Pb11Bi in Pmm2, +1.6% uniaxial strain along [001], other dimensions held
functional: PBEsol
remark: doubtful: the k-mesh, or the interpolation on it, may be too coarse
average nearest-neighbor distance ⟨dNN⟩: 3.469 Å
minimum first-shell distance around Bi: 3.478 Å
distance from Bi to its farthest first-shell neighbor: 3.579 Å

BaSrCa2Sn2 in Pmn21, under +3.6% shear between [001] and [100]
functional: PBEsol
average nearest-neighbor distance ⟨dNN⟩: 3.276 Å
minimum first-shell distance around Sn: 3.159 Å
distance from Sn to its farthest first-shell neighbor: 3.839 Å

Au3Ag3Sn2 in Pm, under +3% shear between [001] and [010]
functional: PBEsol
average nearest-neighbor distance ⟨dNN⟩: 2.855 Å
minimum first-shell distance around Sn: 2.902 Å
distance from Sn to its farthest first-shell neighbor: 3.092 Å

TiVS4, sheet
functional: PBE
average nearest-neighbor distance ⟨dNN⟩: 2.383 Å
thickness between the outermost atoms: 2.907 Å
unit-cell parameter a: 3.308 Å
lattice parameter b: 5.735 Å
⟨dNN⟩ (Ti site, 6-fold coordination): 2.414 Å